Computed values

| formula | case | functional | remark | ¹¹⁵In quadrupolar coupling constant C_Q [MHz] | electric-field-gradient (EFG) asymmetry η |
|---|---|---|---|---|---|
| amorphous InGaZnO4 | In atom (bonded to 4 O and 1 H; to 5 O without the defect; 1.89 Å from the defect) at interstitial H (charge -1; as H on metal; nearest metals Zn at 1.7 Å, In at 1.9 Å, Zn at 2.7 Å, In at 2.9 Å and Ga at 3.3 Å) | r2SCAN | such values missed their lab check, which had only other elements; a learned potential made the glass; usually not the lowest form at this charge; includes a lasting rearrangement of the glass | 244 | 0.30 |